First-principles data

Calculations on iron on the gallium sublattice at the Ga-core 90° Shockley partial dislocation in GaSb (F-43m) (Burgers vector 1/6⟨112⟩, line along ⟨110⟩, glide plane (111), core structure: glide set, with the double-period reconstruction, one defect per 17.3 Å of line) with r2SCAN meta-GGA (remark: not checked against measurements; includes the potential of a charged line, which depends on the cell) yield a (0/-1) transition level above the bulk valence band maximum for the defect at the dislocation core of 0.20 eV.